When Nb2ReB2 (P4/mbm) is calculated with DFT-r2SCAN, the crystal density is 10.90 g/cm3, the formation energy ΔE_cp relative to the most competing phases is -37 meV per atom, the cohesive energy is 7.24 eV atom⁻¹ and the density of states at the Fermi energy is 0.31 per eV per atom.

When Fe4Co (I4/m) is calculated with DFT-r2SCAN, the crystal density is 8.12 g/cm3, the formation energy ΔE_cp relative to the most competing phases is -1 meV per atom, the cohesive energy is 4.78 eV atom⁻¹ and the density of states at the Fermi energy is 0.46 per eV per atom.

When Zn15RuO16 (P1) is calculated with DFT-r2SCAN, the crystal density is 5.79 g/cm3, the formation energy ΔE_cp relative to the most competing phases is 90 meV per atom and the cohesive energy is 3.81 eV atom⁻¹.

We ran vdW-DF-cx on HfTe3 (P21/m) and found that its crystal density is 8.32 g/cm3, its formation energy ΔE_cp relative to the most competing phases is -15 meV per atom and its density of states at the Fermi energy is 0.33 per eV per atom.